When Br adsorbed on free-standing single-layer h-BN is calculated with rev-vdW-DF2, the preferred charge state when the Fermi level lies at the middle of the band gap is -1 e.